When NaMgAsO4 in I-4, tetragonal is calculated with TM, the average electron effective mass is 0.46 m_0. We ran GGA-PBEsol on In8AlGaP6As4 in C2 and found that its average electron effective mass is 0.03 m_0. When C4H3N3 in Pc, monoclinic (+4.5% uniaxial strain along [001]) is calculated with HSE06+D3, the average electron effective mass is 2.72 m_0. When ordered Cs0.5Rb0.5HCl2 in I422, tetragonal (at 1 GPa) is calculated with r²SCAN, the average electron effective mass is 0.44 m_0. We ran LDA+U on PbSnO3 (lead metastannate) in Pm-3m, cubic (on the lattice of PbTiO3) and found that its average electron effective mass is 0.28 m_0. We ran r²SCAN on ordered ZnS0.5Se0.25Te0.25 in P3m1, trigonal (-2% uniaxial strain along [0001]) and found that its average electron effective mass is 0.18 m_0. When ScBr2I in C2/m, monoclinic (-2.4% biaxial strain in the (001) plane) is calculated with HSE06+D3, the average electron effective mass is 1.09 m_0. When C8H4I2O2 in C2/c is calculated with rVV10, the average electron effective mass is 1.27 m_0.